First-principles data

TaVC2 (space group R-3m, no. 166), (10-10) face, 5.3 Å thick layer
functional: r2SCAN
E_vac − EF: 4.3 eV

cubic scandium fluoride, neutral interstitial H atom (H_i), supercell size: 32 atoms, chemical potential limit: Sc-rich
functional: r2SCAN
E_f: 2.3 eV

HfIrSi2 (space group Pmn2_1, no. 31), As incorporated on the Si sublattice (AsSi) (next to 3 Hf, 4 Ir and 3 Si), 1 out of 16
functional: PBE
density of states N(E) averaged over approximately EF ± 0.4 eV: 0.405 states/eV per atom

ScGa2AlO6 (space group Cm, no. 8), neutral interstitial Li atom (Li_i), 30-atom host supercell, chemical potentials taken from the elemental phases
functional: PBEsol
E_f: 0.4 eV

B20 nickel monosilicide, (001) face, 4.5 Å thick layer
functional: PBE
specific surface energy: 1.1 J/m²

HfZr3O8 (space group Amm2), neutral O vacancy (site 6 of 6), 24-atom cell, from the pure elements
functional: MACE-MPA-0 (machine-learned potential)
E_f: 6.0 eV

Ti2MoN3 (space group Immm, no. 71)
functional: r2SCAN
density of states N(E) averaged over approximately EF ± 0.4 eV: 0.420 states/eV per atom

tetragonal zirconia, (100) face, 9.0 Å thick layer
functional: PBEsol
calculated Eg: 3.0 eV
lab value: bulk ZrO2 (tetragonal, P42/nmc): band gap = 5.8 eV